First-principles data

Formula & Symmetry & Theory & Result \\
\hline
Ni2CoGa & C2/m & DFT-r2SCAN & mean net atomic charge of Ni from Bader analysis -0.19 e; mean net atomic charge of Co from Bader analysis 0.03 e; mean net atomic charge of Ga from Bader analysis 0.34 e \\
KCaBiBr6 & P-31c & r²SCAN+rVV10 & mean net atomic charge of K from Bader analysis 0.86 e; mean net atomic charge of Ca from Bader analysis 1.56 e; mean net atomic charge of Bi from Bader analysis 1.55 e; mean net atomic charge of Br from Bader analysis -0.66 e \\